Simulation summary

Q: What does transition-state theory on HSE06-D3(BJ)//r2SCAN+rVV10 give for the reaction N-[C6H12BO2]* + MoCl5 → N-MoCl4* + [C6H12BO2]Cl at a full inhibitor layer of pinacolborane (bound by HBpin + H* → BC6H12O2* + H2; 1.7 per nm²), less one molecule per cell, on a-Si3N4 surface bearing 4.3 NH2 groups and 4.3 NH groups per nm² (1.16 nm² cell, gas at 10 Pa) (remark: not checked against measurements; its edge-sharing tetrahedra may be unusually reactive; one patch of a glass that a learned potential made; the slab has a lower form; with estimated vibrations)?
A: The base-10 logarithm of the per-site net rate in s⁻¹ at 250 °C, assuming no competing reactions is -19.4, the base-10 logarithm of the per-site net rate in s⁻¹ at 400 °C, assuming no competing reactions is -15.5 and the base-10 logarithm of the per-site net rate in s⁻¹ at 550 °C, assuming no competing reactions is -13.1.

Task: estimate the transition-state theory on r2SCAN+rVV10 result for the reaction Si(nPr)Cl3 → SiC3H7Cl2* + Cl* (Si(nPr)Cl3 = trichloro(propyl)silane) on TiN(100) (clean surface) (1.16 nm² cell, gas at 10 Pa) (remark: this method missed its lab check on sticking probabilities; its electronic state is in doubt; with estimated vibrations).
Answer: base-10 logarithm of the per-site net rate in s⁻¹ at 150 °C, assuming no competing reactions -3.2, base-10 logarithm of the per-site net rate in s⁻¹ at 250 °C, assuming no competing reactions -0.1, base-10 logarithm of the per-site net rate in s⁻¹ at 350 °C, assuming no competing reactions 1.8 and base-10 logarithm of the per-site net rate in s⁻¹ at 450 °C, assuming no competing reactions 1.6

Q: What does transition-state theory on r2SCAN+rVV10 give for the reaction Ru(tmm)(CO)3 → Ru(tmm)(CO)3* (between the inhibitors; Ru(tmm)(CO)3 = tricarbonyl(trimethylenemethane)ruthenium) at a full inhibitor layer of 1,2,4-triazole (bound by triazole → C2H3N3*; 3.8 per nm²), less one molecule per cell, on bare Ru(0001) (1.57 nm² cell, gas at 10 Pa) (remark: not checked against measurements; from a constrained structure, not a true saddle; the inhibitors move aside, over an unknown barrier; the top may be a constrained point on the way into the layer; with estimated vibrations)?
A: The base-10 logarithm of the per-site net rate in s⁻¹ at 150 °C, assuming no competing reactions is 4.2, the base-10 logarithm of the per-site net rate in s⁻¹ at 250 °C, assuming no competing reactions is 4.2 and the base-10 logarithm of the per-site net rate in s⁻¹ at 350 °C, assuming no competing reactions is 4.1.

Task: estimate the transition-state theory on rev-vdW-DF2//r2SCAN+rVV10 result for the reaction O-[C5H15N2Si]* + Ru(EtCp)2 → O-Ru(EtCp)* + [C5H15N2Si]EtCp (Ru(EtCp)2 = bis(ethylcyclopentadienyl)ruthenium) at a full inhibitor layer of tris(dimethylamino)(methyl)silane (bound by SiMe(NMe2)3 + H* → SiC5H15N2* + C2H7N; 0.7 per nm²) on methylated a-SiO2 representing SiOCH, with surface densities of 2.8 nm⁻² for Si-CH3 and 1.4 nm⁻² for OH (1.45 nm² cell, gas at 10 Pa) (remark: not checked against measurements; from a constrained structure, not a true saddle; one patch of a glass that a learned potential made; the final products' energy is unknown; the slab may have a lower form; with estimated vibrations).
Answer: base-10 logarithm of the per-site net rate in s⁻¹ at 150 °C, assuming no competing reactions -43.5, base-10 logarithm of the per-site net rate in s⁻¹ at 250 °C, assuming no competing reactions -35.4 and base-10 logarithm of the per-site net rate in s⁻¹ at 350 °C, assuming no competing reactions -29.9

Task: estimate the transition-state theory on rev-vdW-DF2//r2SCAN+rVV10 result for the reaction C5H7O2* + H2 → Hacac + H* at a full inhibitor layer of acetylacetone (enol) (bound by Hacac + OH* → C5H7O2* + H2O; 3.6 per nm²) on amorphous Al2O3 with 7.2 OH/nm² (1.11 nm² cell, gas at 10 Pa) (remark: r2SCAN+rVV10 missed its lab check on layers' densities and losses; one patch of a glass that a learned potential made; the loss may only thin the layer; the slab has a lower form).
Answer: base-10 logarithm of the per-site net rate in s⁻¹ at 150 °C, assuming no competing reactions -18.2, base-10 logarithm of the per-site net rate in s⁻¹ at 250 °C, assuming no competing reactions -14.2, base-10 logarithm of the per-site net rate in s⁻¹ at 350 °C, assuming no competing reactions -11.5 and base-10 logarithm of the per-site net rate in s⁻¹ at 450 °C, assuming no competing reactions -9.6

Task: estimate the transition-state theory on optB88-vdW//r2SCAN+rVV10 result for the reaction Hf(OiPr)4 → Hf(OiPr)3* + OiPr* (Hf(OiPr)4 = tetraisopropoxohafnium) at a full inhibitor layer of acetylacetone (enol) (bound by Hacac → C5H7O2* + ½ H2; 2.7 per nm²), less one molecule per cell, on pristine W(110) (1.48 nm² cell, gas at 10 Pa) (remark: not checked against measurements; a higher saddle may lie on the way; from a constrained structure, not a true saddle; the product can fall back, so it assumes a further step that takes 1 s; with estimated vibrations).
Answer: base-10 logarithm of the per-site net rate in s⁻¹ at 150 °C, assuming no competing reactions -1.0, base-10 logarithm of the per-site net rate in s⁻¹ at 250 °C, assuming no competing reactions -4.4 and base-10 logarithm of the per-site net rate in s⁻¹ at 350 °C, assuming no competing reactions -6.7

Task: estimate the transition-state theory on r2SCAN+rVV10 result for the reaction SiH3(NiPr2) → SiH3* + NiPr2* (SiH3(NiPr2) = (diisopropylamino)silane) on pristine Mo(110) (1.12 nm² cell, gas at 10 Pa) (remark: this method missed its lab check on sticking probabilities; the product can fall back, so it assumes a further step that takes 1 s; with estimated vibrations).
Answer: base-10 logarithm of the per-site net rate in s⁻¹ at 150 °C, assuming no competing reactions 0.3, base-10 logarithm of the per-site net rate in s⁻¹ at 250 °C, assuming no competing reactions 0.2, base-10 logarithm of the per-site net rate in s⁻¹ at 350 °C, assuming no competing reactions 0.1 and base-10 logarithm of the per-site net rate in s⁻¹ at 450 °C, assuming no competing reactions 0.1

Q: What does transition-state theory on HSE06-D3(BJ)//r2SCAN+rVV10 give for the reaction [C2H5O]* + Hf(NMe2)4 → NMe2* + [C2H5O]Hf(NMe2)3 (Hf(NMe2)4 = tetrakis(dimethylamido)hafnium) at a full inhibitor layer of ethanol (bound by EtOH + OH* → C2H5O* + H2O; 4.7 per nm²) on amorphous Ta2O5 with 4.7 OH/nm² (1.27 nm² cell, gas at 10 Pa) (remark: not checked against measurements; from a constrained structure, not a true saddle; in the adsorbed product the ligand only bridges to the surface; one patch of a glass that a learned potential made; the products lie above the transition state; the slab has a lower form; with estimated vibrations)?
A: The base-10 logarithm of the per-site net rate in s⁻¹ at 150 °C, assuming no competing reactions is -6.2, the base-10 logarithm of the per-site net rate in s⁻¹ at 250 °C, assuming no competing reactions is -6.3 and the base-10 logarithm of the per-site net rate in s⁻¹ at 350 °C, assuming no competing reactions is -6.4.

Q: What does transition-state theory on rev-vdW-DF2//r2SCAN+rVV10 give for the reaction N-H* + Mo(C6H6)2 → N-Mo(C6H6)(C6H6·H)* on AlN(0001) with 75% of the surface Al atoms bearing NH2 and 25% bearing NH3 (1.00 nm² cell, gas at 10 Pa) (remark: this method missed its lab check on sticking probabilities; a lower path may exist; a structure isn't fully relaxed; an upper limit; other bonds change too; the polar slab has an unscreened field; the product can fall back, so it assumes a further step that takes 1 s; with estimated vibrations)?
A: The base-10 logarithm of the per-site net rate in s⁻¹ at 150 °C, assuming no competing reactions is -35.6, the base-10 logarithm of the per-site net rate in s⁻¹ at 250 °C, assuming no competing reactions is -29.8, the base-10 logarithm of the per-site net rate in s⁻¹ at 350 °C, assuming no competing reactions is -27.1 and the base-10 logarithm of the per-site net rate in s⁻¹ at 450 °C, assuming no competing reactions is -25.1.

Task: estimate the transition-state theory on optB88-vdW//r2SCAN+rVV10 result for the reaction O-H* + Ru(acac)2(CO)2 → O-Ru(acac)(CO)2* + Hacac (Ru(acac)2(CO)2 = bis(acetylacetonato)dicarbonylruthenium) on amorphous MoO3 surface bearing 4.1 OH groups per square nanometer, a model of the native oxide on Mo metal (1.46 nm² cell, gas at 10 Pa) (remark: r2SCAN+rVV10 missed its lab check on sticking probabilities; an upper limit; from a constrained structure, not a true saddle; one patch of a glass that a learned potential made; with estimated vibrations).
Answer: base-10 logarithm of the per-site net rate in s⁻¹ at 150 °C, assuming no competing reactions 2.3, base-10 logarithm of the per-site net rate in s⁻¹ at 250 °C, assuming no competing reactions 1.0, base-10 logarithm of the per-site net rate in s⁻¹ at 350 °C, assuming no competing reactions 0.1 and base-10 logarithm of the per-site net rate in s⁻¹ at 450 °C, assuming no competing reactions -0.6

Task: estimate the transition-state theory on HSE06-D3(BJ)//r2SCAN+rVV10 result for the reaction Mo(CO)6 → Mo(CO)5* + CO on amorphous WO3 with 4.1 OH per nm² (a model of tungsten's native oxide) (1.46 nm² cell, gas at 10 Pa) (remark: r2SCAN+rVV10 missed its lab check on sticking probabilities; an approximate top, which may be no true saddle; one patch of a glass that a learned potential made).
Answer: base-10 logarithm of the per-site net rate in s⁻¹ at 150 °C, assuming no competing reactions -8.5, base-10 logarithm of the per-site net rate in s⁻¹ at 250 °C, assuming no competing reactions -6.8, base-10 logarithm of the per-site net rate in s⁻¹ at 350 °C, assuming no competing reactions -5.7 and base-10 logarithm of the per-site net rate in s⁻¹ at 450 °C, assuming no competing reactions -4.8

Task: estimate the transition-state theory on r2SCAN+rVV10 result for the reaction C5H13O3Si* + H2O → C5H14O3Si + OH* at a full inhibitor layer of trimethoxy(propyl)silane (bound by Si(nPr)(OMe)3 + H* → SiC5H13O2* + CH4O; 2.0 per nm²) on amorphous TiO2 with 4.1 OH per nm² (1.46 nm² cell, gas at 10 Pa) (remark: this method missed its lab check on layers' densities and losses; one patch of a glass that a learned potential made; the loss may only thin the layer; the reference surface relaxed to a lower form; with estimated vibrations).
Answer: base-10 logarithm of the per-site net rate in s⁻¹ at 150 °C, assuming no competing reactions -8.6, base-10 logarithm of the per-site net rate in s⁻¹ at 250 °C, assuming no competing reactions -5.5, base-10 logarithm of the per-site net rate in s⁻¹ at 350 °C, assuming no competing reactions -3.4 and base-10 logarithm of the per-site net rate in s⁻¹ at 450 °C, assuming no competing reactions -2.0

Task: estimate the transition-state theory on HSE06-D3(BJ)//r2SCAN+rVV10 result for the reaction O-[C3H9Si]* + MoCl5 → O-MoCl4* + [C3H9Si]Cl at a full inhibitor layer of (dimethylamino)trimethylsilane (bound by SiMe3(NMe2) + H* → SiC3H9* + C2H7N; 2.5 per nm²) on a-Si2N2O surface with 1.7 NH2 nm⁻², 3.4 OH nm⁻² and 3.4 NH nm⁻² (1.18 nm² cell, gas at 10 Pa) (remark: not checked against measurements; from a constrained structure, not a true saddle; its edge-sharing tetrahedra may be unusually reactive; its electronic state is in doubt; one patch of a glass that a learned potential made; the slab has a lower form; with estimated vibrations).
Answer: base-10 logarithm of the per-site net rate in s⁻¹ at 250 °C, assuming no competing reactions -15.9, base-10 logarithm of the per-site net rate in s⁻¹ at 400 °C, assuming no competing reactions -13.0 and base-10 logarithm of the per-site net rate in s⁻¹ at 550 °C, assuming no competing reactions -11.2

Task: estimate the transition-state theory on rev-vdW-DF2//r2SCAN+rVV10 result for the reaction Ti(NMe2)4 → C8H23N4Ti* + H* (by C-H scission; Ti(NMe2)4 = tetrakis(dimethylamido)titanium) on pristine Cu(111) (0.88 nm² cell, gas at 10 Pa) (remark: this method missed its lab check on sticking probabilities; assumes that the H is carried off; crowded by its periodic images; with estimated vibrations).
Answer: base-10 logarithm of the per-site net rate in s⁻¹ at 150 °C, assuming no competing reactions -2.2, base-10 logarithm of the per-site net rate in s⁻¹ at 250 °C, assuming no competing reactions -2.6, base-10 logarithm of the per-site net rate in s⁻¹ at 350 °C, assuming no competing reactions -2.8 and base-10 logarithm of the per-site net rate in s⁻¹ at 450 °C, assuming no competing reactions -2.9

Task: estimate the transition-state theory on r2SCAN+rVV10 result for the reaction Ru(tmm)(CO)3 → C7H5O3Ru* + H* (by C-H scission; Ru(tmm)(CO)3 = tricarbonyl(trimethylenemethane)ruthenium) at a full inhibitor layer of butanethiol (bound by BuSH → C4H9S* + ½ H2; 5.4 per nm²) on pristine Pt(111) (1.67 nm² cell, gas at 10 Pa) (remark: not checked against measurements; a surface atom is drawn up, over an unknown barrier; from a constrained structure, not a true saddle; the final products' energy is unknown; with estimated vibrations).
Answer: base-10 logarithm of the per-site net rate in s⁻¹ at 150 °C, assuming no competing reactions -47.5, base-10 logarithm of the per-site net rate in s⁻¹ at 250 °C, assuming no competing reactions -38.8 and base-10 logarithm of the per-site net rate in s⁻¹ at 350 °C, assuming no competing reactions -32.9

Q: What does transition-state theory on HSE06-D3(BJ)//r2SCAN+rVV10 give for the reaction MoCl5 → MoCl4* + Cl* at a full inhibitor layer of acetylacetone (enol) (bound by Hacac + OH* → C5H7O2* + H2O; 3.0 per nm²) on hydroxylated monoclinic ZrO2(-111) facet bearing 4.5 bridging OH groups per square nanometer (1.33 nm² cell, gas at 10 Pa) (remark: not checked against measurements; an unconfirmed saddle; the adsorbed precursor is ionized, so this holds only at about one per cell; the product can fall back, so it assumes a further step that takes 1 s; with estimated vibrations)?
A: The base-10 logarithm of the per-site net rate in s⁻¹ at 250 °C, assuming no competing reactions is -11.3, the base-10 logarithm of the per-site net rate in s⁻¹ at 400 °C, assuming no competing reactions is -11.9 and the base-10 logarithm of the per-site net rate in s⁻¹ at 550 °C, assuming no competing reactions is -12.2.